At the EAM (force field) level, 4H-Ag [P63/mmc] (+2.4% uniaxial strain along [11-20]) (remark: without LO-TO splitting) shows a highest-frequency Γ mode without LO–TO splitting of 171 cm⁻¹.